Computed values

1. Zn2AgSc (space group F-43m), V_{Sc}[0] center, 32-atom cell, from the pure elements: r²SCAN formation energy E_f 0.80 eV